Computed values

Task: estimate the r²SCAN with HSE06 band edges result for Ti on 4H-SiC(000-1) (remark: this method failed its lab check).
Answer: Schottky barrier height for electrons 0.65 eV and Schottky barrier height for holes 2.48 eV
When Ti on SiC (4H) is measured, the Schottky barrier for electrons is 1.1 eV (film, (0001) face, n-type epilayer, as-grown surface, approximate) and the Schottky barrier for holes is 2.07 eV ((0001) face, p-type, C-V).

Q: What does r²SCAN+rVV10 with HSE06 band edges give for Ir(111)/LaScO3(001)?
A: The Schottky barrier height for electrons is 2.92 eV.

Q: What does r²SCAN with HSE06 band edges give for the 3C-SiC(110)–La interface (remark: this method failed its lab check)?
A: The Schottky barrier height for electrons is 0.59 eV and the Schottky barrier height for holes is 1.64 eV.

Q: What does r²SCAN+rVV10 with HSE06 band edges give for Pm-3n Mo3Ga(110) on F-43m ZnSe(110) (remark: this method failed a lab check: a barrier's change between two metals on one substrate)?
A: The Schottky barrier height for electrons is 0.85 eV and the Schottky barrier height for holes is 1.49 eV.